DFT results

Formula, Symmetry, Functional, Formation energy [eV/atom]
NaRhCl6, R-3, DFT (r2SCAN), -0.8
Sn2Pb3S2Se3, R3m, PET-OMat-S (machine-learned potential), -0.5